Simulation summary

Sc3Se2S [#71], (010) slab; r2SCAN; E_surf: 0.50 J m-2
orthorhombic perovskite CaMnO3; HSE06 (on a learned potential's structures, which DFT didn't relax again where its forces were small, with any size correction from that potential's own relaxations, and in HSE06's lattice); HSE06-calculated migration energy E_m of H_i along the easiest route: 0.412 eV
BaSr3Sb2O [#107]; r²SCAN+rVV10; net magnetization: 0.00 μB per atom
Ba2Zn(PO4)2 [P-3m1]; G₀W₀@r²SCAN; bandgap calculated with G0W0: 7.53 eV
BiCuOSe [#129]; HSE06 with spin-orbit coupling where it matters, at 300 K; valence-band DOS effective mass m_d* from HSE06: 2.75 m_e
Hf3ZrO8 [#2]; r2SCAN; elongation of the crystal's equilibrium form: 1.076; flatness of the crystal's equilibrium form: 1.1; surface area fraction of the dominant form on the equilibrium crystal shape: 27 %; average surface energy of the equilibrium crystal shape: 1.36 J m-2; formation energy E_f of 5 nm NPs: -3.682 eV per atom; sphericity of the equilibrium crystal shape: 0.87
delta′-NbN [#194], (10-10) slab; r2SCAN; E_surf: 2.47 J m-2
Ti3Ga2N [P4132]; HSE06; calculated electronic band gap: 0.00 eV
WIr2Zn [#123], (001) slab, slab: large; the study of adsorption in HSE06 (starting from r²SCAN's structures) (remark: on one of two sides that nearly tie); adsorption energy E_ads of H2O calculated with the HSE06 hybrid functional: -0.37 eV; adsorption energy of H2O relative to that of NH3 at the HSE06 level: 0.491 eV
dolomite-type MgCd(CO3)2; r²SCAN+rVV10; crystallographic density D_x: 4.19 g/cm3; ΔE vs. competing phases: -7 meV/atom; cohesive energy: 5.48 eV per atom
Ti2CBi [#194], (0001) slab; BEEF-vdW, on RPBE's structures; H adsorption energy (BEEF-vdW): -0.73 eV; BEEF-vdW adsorption energy of OH: -1.95 eV; hydrogen adsorption energy minus OH adsorption energy calculated with the BEEF-vdW functional: 1.22 eV
RhBe16Sn15As32 [#3], (001) slab; r2SCAN (remark: may be polar); E_surf: 0.99 J m-2
MgCd2S3 [#36]; HSE06; enthalpy of formation: -1.04 eV per atom
TeSeO4 [#46], Rh substituting for Te; the study of a defect (r²SCAN, against HSE06's band edges); E_f(defect) at E_F = (E_V + E_C)/2 for the most favorable chemical potentials: 1.86 eV
Mg2CdO3 [#164]; derived from a search for surface states (r²SCAN); surface band gap as a percentage of the bulk gap at the semi-local level: 93 %
FeGa31Sb24As8 [Cm]; r²SCAN+rVV10; net magnetization: 0.00 μB per atom